| Crystal | Symmetry | System | Functional | Remark | Result |
|---|---|---|---|---|---|
| TlIn4I5 | #12 | Cd-for-In substitution (CdIn) (site 2 of 2), 1 in 12 | r2SCAN | - | total spin magnetic moment of the cell 1 μ_B; maximum local spin moment 0.474 μ_B |
| cinnabar-type mercury(II) telluride | - | Co-for-Hg substitution (CoHg), 1 in 12 | BEEF-vdW | - | total spin magnetic moment of the cell 3 μ_B; maximum local spin moment 2.099 μ_B |
| Mn2CoAl | F-43m | Ga substituting for Co, 1 in 8 | PBEsol | doubtful | total spin magnetic moment of the cell 16 μ_B; maximum local spin moment 2.465 μ_B |
| FeIr3Ag2Rh10 | #99 | middle pair | r2SCAN | doubtful | total spin magnetic moment of the cell 5.95 μ_B |
| Ag3NO3Se | #161 | Ge-for-Se substitution (GeSe), 1 in 4 | LDA | - | total spin magnetic moment of the cell 0.000 μ_B; maximum local spin moment 0.000 μ_B |
| Ga5AlN5As | P3 | neutral N vacancy (site 3 of 3), 36-atom cell | PBEsol | - | total spin magnetic moment of the cell 0.926 μ_B; maximum local spin moment 0.105 μ_B |
| W3Se2Te4 | #187 | I-for-Se substitution (ISe), 1 in 8 | LDA | doubtful | total spin magnetic moment of the cell 0.002 μ_B; maximum local spin moment 0.000 μ_B |
| InAl5P3Sb3 | #156 | neutral P-site vacancy (VP) (site 1 of 3), 48-atom cell | PBEsol | doubtful | total spin magnetic moment of the cell 0.376 μ_B; maximum local spin moment 0.041 μ_B |
| ordered Mg0.875Zn0.125O | #47 | P-for-O substitution (PO) (site 1 of 4), 1 in 16 | MS-PBEl | - | total spin magnetic moment of the cell 1 μ_B; maximum local spin moment 0.317 μ_B |
| Mg5CrSi6O18 | #46 | far pair | MS-B86bl | - | total spin magnetic moment of the cell 8 μ_B; maximum local spin moment 3.697 μ_B |
| ditantalum pentoxide | #65 | Y-for-Ta substitution (YTa), 1 in 8 | AM05 | doubtful: the moment doesn't fit the electron count, so bands are partly filled on this k-mesh | total spin magnetic moment of the cell 0.867 μ_B; maximum local spin moment 0.197 μ_B |
| Mg2MnI6 | - | neutral Mg-site vacancy (VMg) in a sheet, 36-atom cell | PBEsol | - | total spin magnetic moment of the cell 18 μ_B; maximum local spin moment 4.440 μ_B |
| YSc2In3N6 | #99 | neutral Sc-site vacancy (VSc) (site 1 of 2), 48-atom cell | LDA | - | total spin magnetic moment of the cell 1.077 μ_B; maximum local spin moment 0.344 μ_B |
| Na2HgBr4 | #65 | neutral Hg-site vacancy (VHg), 28-atom cell | TM | - | total spin magnetic moment of the cell 2 μ_B; maximum local spin moment 0.165 μ_B |
| InAl2BAs4 | #160 | neutral As on the Al site (AsAl) (site 2 of 2), 32-atom cell | LDA | - | total spin magnetic moment of the cell 0.000 μ_B; maximum local spin moment 0.000 μ_B |
| rubidium copper trichloride | #15 | neutral H interstitial (H_{i}), 40-atom cell | PBEsol | - | total spin magnetic moment of the cell 7 μ_B; maximum local spin moment 0.501 μ_B |